clean TiN(100), reaction Mo(cht)(CO)3 → C10H7MoO3* + H* (by C-H scission, on the surface's metal atoms; Mo(cht)(CO)3 = tricarbonyl(cycloheptatriene)molybdenum) at a full inhibitor layer of acetylacetone (enol) (bound by Hacac → C5H7O2* + ½ H2; 3.4 per nm²), less one molecule per cell,, 1.78 nm² cell, gas at 10 Pa / transition-state theory on rev-vdW-DF2//r2SCAN+rVV10 (remark: not checked against measurements; an unconfirmed saddle; with estimated vibrations) / log10 of the forward rate constant from the adsorbed state (s⁻¹) at 250 °C: -7.1
amorphous HfO2 with 6.7×10¹⁴ OH/cm², reaction O-H* + HfCp(NMe2)3 → O-Hf(C5H5)(NMe2)2* + HNMe2 (HfCp(NMe2)3 = (cyclopentadienyl)tris(dimethylamido)hafnium) at a full inhibitor layer of 1-octanethiol (bound by OctSH + OH* → C8H17S* + H2O; 4.2 per nm²), less one molecule per cell,, 1.19 nm² cell / ωB97M-V//r2SCAN+rVV10 (remark: not checked against measurements; a spectator ligand has slipped on or left its metal; a surface atom is drawn up, over an unknown barrier; one patch of a glass that a learned potential made) / reaction energy before product desorption, relative to the separated reactants: 0.52 eV
methylated amorphous SiO2 with 2.8 Si-CH3/nm² and 1.4 OH/nm² (model of SiOCH), Si(NCO)4 adsorbed on a full inhibitor layer of (dimethylamino)trimethylsilane (bound by SiMe3(NMe2) + H* → SiC3H9* + C2H7N; 0.7 per nm²), 1.45 nm² cell / ωB97M-V//r2SCAN+rVV10 (remark: not checked against measurements; one patch of a glass that a learned potential made; the slab may have a lower form) / energy change on adsorption of the intact molecule (negative if bound): -0.82 eV
clean W(110), reaction Ta(NMe2)5 → Ta(NMe2)4* + NMe2* (Ta(NMe2)5 = pentakis(dimethylamido)tantalum) at a full inhibitor layer of aniline (bound by aniline → C6H6N* + ½ H2; 2.7 per nm²), less one molecule per cell,, 1.48 nm² cell / rev-vdW-DF2//r2SCAN+rVV10 (remark: not checked against measurements) / ETS relative to the separated reactants: 0.98 eV / ΔE‡ (from the adsorbed state): 1.92 eV / change in transition-state energy on inhibition, inhibited minus uninhibited, most favourable site on each surface: 3.02 eV